Simulation summary

Formula  System  Functional  Rh–C Mayer bond order (longer extra bond linking the reactants)  Hirshfeld fragment charge (first reactant) [e]
the transition state of the gas-phase ligand exchange RhCl3 + Al(C2H5)3 → Rh(C2H5)Cl2 + Al(C2H5)2Cl  singlet path, step 2 of 2  ωB97X-D3(BJ)  0.13  -0.38